Calculated properties

formula  space group  case  method  remark  result
amorphous In-Ga-Zn oxide (In:Ga:Zn = 5:1:3)  -  In atom (neighbours O at 2.16, 2.18, 2.22, 2.23, 2.46 and 2.53 Å; H at 1.78 Å; nearest metal Zn at 2.97 Å; 1.78 Å from the defect) at interstitial H (charge -1; as H on metal; nearest metals In at 1.8 Å, In at 2.1 Å, Zn at 2.3 Å, In at 3.2 Å and In at 3.3 Å)  r2SCAN ΔSCF  not checked against measurements; a learned potential made the glass; usually not the lowest form at this charge; includes a lasting rearrangement of the glass; without the cell's charged background, about 0.2 eV higher per unit of positive charge  ΔEB(In 3d) with respect to the pristine-film In average -0.38 eV
dangling bond of Ge3≡Ge• type near the Ge(001)/GeO2 interface  -  1.5 Å into the Ge from interface 2, total charge +1, reaction: Ge-H + H on an anion → bare Ge + H2  HSE06 + transition-state theory with a kT/h prefactor  one path at one site in one model; the reactants have a lower arrangement; not checked against measurements  log10(kf/s⁻¹) with zero-point energy correction at 125 °C 2.6; log10(kf/s⁻¹) with zero-point energy correction at 400 °C 7.1
SiCl4 adsorbed on H-terminated diamond(111) (one H per surface C)  -  adsorbed without dissociation, 1.14/nm²  CCSD(T)-corrected RPA+rSE//r2SCAN+rVV10  not checked against measurements; the cluster correction is less sure than usual  adsorption energy, defined as E(adsorbate/surface) − E(surface) − E(free adsorbate) -0.31 eV
dissociative attachment of a free electron to SnOF2 (gas phase, products SnF2⁻ and O)  -  -  PBE0-D3(BJ)//ωB97X-D3(BJ)  not checked against measurements  minimum energy thermochemically required for the reaction at 0 K 0.70 eV
amorphous In-Zn-O with In:Zn = 1:3  -  O atom (bonded to 4 Zn; 3.13 Å from the defect) at an O vacancy holding one H (charge -1; as H on metal; the missing O was bonded to 1 In and 3 Zn; nearest metals In at 1.4 Å, Zn at 1.8 Å, Zn at 2.1 Å, Zn at 2.7 Å and Zn at 3.3 Å)  LAK on r2SCAN geometries  such values missed their lab check; a learned potential made the glass; it may ionize in a larger cell; metals trap two of the electrons, and in HSE06 such forms are almost never as stable as charge +1  C_Q (e²qQ/h) of ¹⁷O -2.14 MHz
gas-phase reaction Zn(nPr)2 → ZnH(nPr) + propene  -  -  CCSD(T)//PBE0-D3(BJ)  not checked against measurements  single-step barrier height in enthalpy at 298 K 177.8 kJ/mol
near-interface N dangling bond with two N-Si back bonds in a nitrided-SiO2/Si(110) stack  -  0.3 Å into the amorphous SiO2 from interface 2, total charge 0, reaction: N• + H2 → N-H + H  LC-ωPBE  one path at one site in one model; the released atom ends up bonded, not free; not checked against measurements  forward activation energy 0.54 eV; backward barrier 1.73 eV; reaction energy -1.20 eV
ZB AlN containing 12.5% boron and 12.5% yttrium (cation basis)  -  no applied stress, one SQS realization with cell contents Al36B6Y6N48  LDA  not checked against measurements  energy above the wurtzite phase 45.3 meV per formula unit
F-43m SiGe host with phosphorus incorporated at 0.926% of the germanium lattice positions (2.2×10²⁰ cm⁻³)  -  ordered alloy, periodically repeated neutral dopants, lattice constants fixed at the undoped r2SCAN values, no SOC  r2SCAN  not checked against measurements  conduction band energy at the L point with respect to the CBM in the pristine host 0.421 eV; doping-induced shift of the L valley relative to the conduction band edge -0.062 eV
bare NiAl(110) surface  -  surface Al atom (bonded to 6 Ni and 4 Al, and to Cl of the adsorbate; level with the adsorbate-free surface's top heavy atom) beside reacted SiHCl3 (split into Cl2HSi (on Ni) and Cl (on Al and Ni)), adsorbate coverage of 1.08 per nm²  r2SCAN on r2SCAN+rVV10 geometries  other products may be lower  Bader charge on Al in the ground state 1.79 e; q_Bader(Al) with the core hole (hole charge included) 0.34 e
missing oxygen atom in amorphous In-Ga oxide with an In-to-Ga atomic ratio of 3:1  -  averaged over 4 sites whose O site has 2 In and 2 Ga neighbours, Fermi energy at the CBM, μ taken from ½O2  HSE06  a learned potential made the glass; not checked against measurements  charged-state formation energy (q = +2) 2.47 eV
transfer of one chlorine atom from SiCl3N(C(CH3)(NCH3))(CH3)* to the Si-terminated (011) face of RhSi (MnP structure, b < a < c) to leave SiCl2N(C(CH3)(NCH3))(CH3)*  -  -  r2SCAN+rVV10//rev-vdW-DF2  the same calculation in rev-vdW-DF2 missed its lab check; the saddle is mainly another motion than the bond's breaking  apparent activation barrier, referenced to the gas-phase reactant -1.00 eV
free pair of neutral gallium and zirconium atoms  -  lowest state found, a positive value means Zr is the positive end of the dipole  scalar-relativistic r2SCAN  -  dipole moment μ at an interatomic distance of 1.3 Å 5.55 D; dipole moment μ at an interatomic distance of 1.4 Å 5.42 D; dipole moment μ at an interatomic distance of 1.5 Å 5.30 D; dipole moment μ at an interatomic distance of 1.6 Å 2.39 D; dipole moment μ at an interatomic distance of 1.8 Å 1.73 D; dipole moment μ at an interatomic distance of 2 Å 1.70 D
free pair of neutral silicon and strontium atoms  -  lowest state found, referenced to the free atoms  scalar-relativistic Hartree-Fock  not checked against measurements  V(r = 0.5 Å) 1099.3 eV; V(r = 0.6 Å) 619.2 eV; V(r = 0.7 Å) 377.6 eV; V(r = 0.8 Å) 247.6 eV; V(r = 0.9 Å) 170.2 eV; V(r = 1 Å) 118.9 eV
oxygen interstitial in an amorphous ZrO2 capacitor stack with TiN(001) electrodes and 5.2 additional O atoms per nm²  -  at a depth of 2.3 Å into the electrode from interface 1, 8.6×10¹³ cm⁻²  r2SCAN  one site in one model; the defect moves or rebonds away from this site  nearest-neighbor distance of the O atom, to Ti 2.1 angstrom; net Bader charge of the O atom -1.41 e
gas-phase reaction Si(tBu)(OMe)3 → SiH(OMe)3 + Me2C=CH2  -  -  ωB97M-V//PBE0-D3(BJ)  not checked against measurements  single-step barrier height in enthalpy at 298 K 340.5 kJ/mol; ΔG^‡ for one step at 298 K, 1 bar 346 kJ/mol; ΔG^‡ for one step at 500 K, 1 bar 349 kJ/mol; ΔG^‡ for one step at 700 K, 1 bar 352 kJ/mol
amorphous HfO2 with 6.7×10¹⁴ OH/cm²  -  reaction InMe3 → InMe2* + Me* (InMe3 = trimethylindium), 10 Pa gas pressure, 1.19 nm² cell  transition-state theory on rev-vdW-DF2//r2SCAN+rVV10  this method missed its lab check on sticking probabilities; one patch of a glass that a learned potential made; the saddle may be that of another motion; with estimated vibrations  base-10 logarithm of the unimolecular rate constant from the adsorbed state in s⁻¹ at 250 °C 9.1
gaseous W(NEtMe)5  -  -  PBE0-D3(BJ)  -  shortest W-N bond in the coordination sphere of the central atom 1.948 angstrom; longest W-N bond length, centre to ligand 2.115 angstrom; partial charge on the central W from IAO population analysis 1.47 e; net Bader charge on the W center 2.44 e
4H-SiC  P63mc  Cr on C's site, 4H polytype, quasi-cubic (k) C site, charge +1, 3 unpaired electrons, Cr relaxed off the site, like an interstitial beside a vacancy  PBEsol  from a small supercell, whose images affect the defect strongly  Cr–Si distance for the 3rd nearest Si atom among the neighbors of Cr and of its initial site 2.20 angstrom; radial force constant for the 3rd shortest Cr–Si contact (counting Si atoms neighbouring Cr or its unrelaxed site) 12.3 eV/Å²; distance r(Cr–Si) to the 4th nearest Si (counting atoms neighbouring Cr or its site before relaxation) 3.13 angstrom; Cr–Si stretching force constant for the 4th nearest Si among the neighbors of Cr and of its initial site -2.1 eV/Å²
zinc-blende GaSb  F-43m  interstitial H (H_i) diffusion, path: the lowest for long-range travel, charge +1  r2SCAN  a rival form or path lies close; not checked against measurements  pressure derivative of the migration barrier, dE_m/dP -5.1 Å3; strain derivative of the migration barrier for biaxial strain in the (001) plane (tensile positive), minimum over orientations -5 meV/%; highest slope of migration energy vs. tensile biaxial strain in the (001) plane among hop orientations 32 meV/%; min. dE_m/dε over orientations (uniaxial stress ∥ [110], tensile ε > 0) -7 meV/%; maximum strain derivative of the migration barrier over orientations, uniaxial stress along [110] (tensile strain positive) 16 meV/%
acetic acid/Ni(111) adsorption system with a clean substrate surface  -  adsorbed without dissociation, 1.20/nm²  rev-vdW-DF2  -  shortest bond from adsorbate O to surface Ni 1.98 angstrom
H-terminated Si(001)-(2×1) with rebonded SB steps  -  reaction BH3(g) + H* → BH2* + H2(g) (exchange with a surface group; the two bonds swap partners) at a surface Si atom that is rebonded to a step, 4.73 nm² slab cell  r2SCAN+rVV10  -  ZPE correction to the adsorption energy of the unreacted adsorbed state 0.12 eV
clean Cu(111)  -  reaction [C4H9S]* + HfCp(NMe2)3 → NMe2* + [C4H9S]Hf(C5H5)(NMe2)2 (HfCp(NMe2)3 = (cyclopentadienyl)tris(dimethylamido)hafnium) at a full inhibitor layer of butanethiol (bound by BuSH → C4H9S* + ½ H2; 6.1 per nm²), 10 Pa gas pressure, 1.48 nm² cell  transition-state theory on optB88-vdW//r2SCAN+rVV10  not checked against measurements; a structure isn't fully relaxed; a surface atom is drawn up, over an unknown barrier; an inhibitor lifts off the surface, over an unknown barrier; from a constrained structure, not a true saddle; the final products' energy is unknown; with estimated vibrations  log10 of the net rate per site in s⁻¹ at 150 °C, ignoring competing reactions -30.2; log10 of the net rate per site in s⁻¹ at 250 °C, ignoring competing reactions -24.9; log10 of the net rate per site in s⁻¹ at 350 °C, ignoring competing reactions -21.3
gas-phase dissociative ionization e⁻ + SnMe3(SiH3) → SnMe2(SiH3)⁺ + CH3 + 2 e⁻  -  -  B2GP-PLYP-D3(BJ)//ωB97X-D3(BJ)  not checked against measurements  minimum energy thermochemically required for the reaction at 0 K 9.22 eV
amorphous In-Ga-Zn oxide (In:Ga:Zn = 2:1:1)  -  Zn atom (bonded to 6 O; to 4 O without the defect; 3.79 Å from the defect) at an O vacancy (charge +2; the missing O was bonded to 3 In and 1 Zn; nearest metals In at 2.4 Å, Zn at 2.5 Å, In at 2.6 Å, In at 2.6 Å and In at 3.4 Å)  r2SCAN  not checked against measurements; a learned potential made the glass; without the cell's charged background, about 0.2 eV higher per unit of positive charge; with the core hole its sign may differ  initial-state chemical shift of the Zn 1s binding energy from its mean in the defect-free film -0.08 eV; initial-state ΔBE(Zn 1s) vs. the same atom without the defect -0.24 eV
NbPd2  Immm  -  PBEsol + Boltzmann transport  the same calculation in r2SCAN missed its lab check  phonon-limited electrical resistivity along a at 295 K 8.49 μΩ-cm; phonon-limited electrical resistivity along b at 295 K 9.45 μΩ-cm; electron-phonon resistivity at 295 K along [001] 19.2 μΩ-cm; orientationally averaged phonon-limited resistivity at 295 K 10.9 μΩ-cm
W(NtBu)2(NMe2)2 adsorbed on bare cubic TaN(100), distorted  -  coverage 0.65 per nm², reacted: split into WC10H24N3 (on N and Ta) and C2H6N (on Ta), 1 W-N bond opened  r2SCAN+rVV10  this method missed its lab check; the thin slab distorts; the surface is metastable, as it has a lower form; other products may be lower  ΔE_ads, reactive, from the gas phase (exothermic < 0) -5.26 eV
[TeO2(OH)(H2O)]− in water  -  singlet seesaw complex  ωB97M-V/SMD//B3LYP-D4 with 12 explicit outer waters  -  average total charge on the outer waters (IAO analysis) -0.46 e
β-Si3N4  P63/m  In_Si defect, charge state -1, free-carrier scattering neglected, directionally averaged  r2SCAN + T-matrix and Boltzmann transport  this method missed its lab check on dopants that give free carriers; the defect's scattering is probably a little low; may not be converged in the phonon mesh; this method makes the pure crystal's conductivity far too high  lattice heat conductivity for 1 × 10¹⁷ defects per cubic centimetre at 300 K 203 W/m·K; lattice thermal conductivity κL (300 K, 1e18 defects/cm³) 192 W/m·K; lattice heat conductivity for 1 × 10¹⁹ defects per cubic centimeter at 300 K 142 W/m·K; lattice thermal conductivity at 300 K for a defect concentration of 1 × 10²⁰ cm⁻³ 63.0 W/m·K
reactant complex of the gas-phase ligand exchange CoCp2 + AlCl3 → CoCpCl + AlCpCl2  -  doublet state  ωB97X-D3(BJ)  -  distance between the Al and C atoms that become bonded in the reaction 2.15 angstrom; MBO(Al–C) for the bond formed during the reaction 0.59
HF-mediated Sc–O bond scission in the Sc2O3 model cluster Sc(OH)2(H2O)-OSc(OH)2(H2O) in water  -  3 additional explicit waters, etchant concentration 1 mol/L, via initial coordination of the entering group to the metal  r2SCAN-D4/SMD//B3LYP-D4  this method missed its lab check; the metal has fewer neighbors than in many solids, so may react far more easily than its film; the metal may hold too few waters; ωB97M-V's barriers on metals are below measured ones; forms with a further bridge, which can be much lower, were left out  Gibbs energy of activation at 25 °C taken as the largest increase from the reactants or any preceding minimum 48.3 kJ/mol; log10 of the per-bond transition state theory rate in s⁻¹ at 25 °C in 1 M etchant 4.3
In-Ga-Zn oxide (amorphous, 3:1:1 metal atomic ratio)  -  O atom (bonded to 3 In; 3.22 Å from the defect) at an O vacancy holding one H (charge -1; as H on metal; the missing O was bonded to 2 In and 1 Ga; nearest metals Ga at 1.9 Å, In at 2.2 Å, In at 2.5 Å, In at 3.5 Å and In at 3.7 Å)  r2SCAN  such values missed their lab check; a learned potential made the glass; it may ionize in a larger cell; metals trap two of the electrons, and in HSE06 such forms are almost never as stable as charge +1  C_Q (e²qQ/h) of ¹⁷O 4.19 MHz; EFG tensor asymmetry 0.37